Compound, Space group, System, Method, Remark, Result
elementary step HCl(ads) + O(ads) → OH(ads) + Cl(ads) on Rh(111), -, -, optB88-vdW//rev-vdW-DF2, "the same calculation in rev-vdW-DF2 missed its lab check; no saddle, as the path falls straight to the products; the top lies below the separated reactants or products", energy of the highest point on the proposed path relative to the reactants adsorbed separately -0.04 eV
ring cleavage of surface-bound cyclo[CCHCHCHCH] to give the open-chain species CHCHCHCHC* on W(110), -, -, optB88-vdW//rev-vdW-DF2, the same calculation in rev-vdW-DF2 missed its lab check, activation energy (E_a) relative to the adsorbed reactant state 0.42 eV
InGaZnO4, "P2/m, monoclinic", "complex of an O vacancy defect and an In vacancy defect, cation-ordered, In site with 6 O neighbours (mean 2.19 Å) and O site with 3 In + 1 Zn neighbours (mean 2.12 Å), moment 1 μB in charge state +2 and 2 μB in charge state +1, metastable configuration at charge +1", HSE06, one charge is never the lowest (negative U); such values missed their lab check, "lattice relaxation energy in charge state +2, starting from the relaxed structure of charge state +1 1.02 eV; S (q = +2, from the q = +1 geometry) 48; effective phonon energy ħΩ in charge state +2, along the +2/+1 configuration coordinate 17 meV; effective phonon energy ħΩ in charge state +1, along the +2/+1 configuration coordinate 15 meV; emission linewidth at 0 K for hole capture by the +1 charge state 0.43 eV"
intermediate in the aqueous oxidation of the Ge-H bond of Ge(GeH3)2F-H (a cluster model of germanium) by H2O2, -, "3 further explicit waters, etchant at 1 mol/L, multistep oxidation; at this point: adduct", ωB97M-V/SMD//B3LYP-D4, -, "Wiberg bond index of the Ge–H bond to the leaving group 0.92; IAO charge on the central Ge atom 0.58 e; q_IAO(leaving H) -0.10 e; WBI(Ge–O, new bond) 0.46"